W2P3 (tungsten phosphide) in C2/m, sulfur at the phosphorus position (site 1 of 3), sublattice concentration 1/18 by GGA-PBEsol => density of states within about 0.4 eV of the Fermi level 0.363 states/eV per atom
Fe3GaSi2 (iron gallium silicide) in P6/mmm by HSE06 hybrid DFT => density of states within about 0.4 eV of the Fermi level 0.240 states/eV per atom, spin polarisation near the Fermi level -25.51 %, largest spin moment on one atom 2.407 μB
ScZn2 intermetallic in P6_3/mmc, magnesium at the zinc position (6-fold site), sublattice concentration 1/24 by HISS => density of states within about 0.4 eV of the Fermi level 0.507 states/eV per atom
SnTe (tin telluride) in Pnma, nanosheet, 3 monolayers by r2SCAN meta-GGA => ionization potential 4.27 eV